Calculated properties

We ran HSE06 on As on W's site in 2H-WSe2 (P63/mmc) (remark: further charges may be stable) and found that its 0–0 transition energy for electron capture starting from charge state 0 is 0.96 eV, its lattice relaxation energy for electron capture by the 0 charge state is 0.03 eV, its PL peak position for radiative electron capture by the 0 charge state is 0.93 eV and its photoluminescence linewidth at 300 K for recombination of a conduction-band electron with the defect in charge state 0 is 0.09 eV. We ran HSE06 on a vacancy of P next to interstitial H in zinc-blende GaP (F-43m) (remark: v_P–H_i(-2) can rearrange into a lower defect; v_P–H_i can rearrange into a lower defect; v_P can rearrange into a lower defect) and found that its binding energy of the complex (positive = bound) for V_P^- + H_i^- ⇌ (V_P–H_i)^2- is 1.29 eV.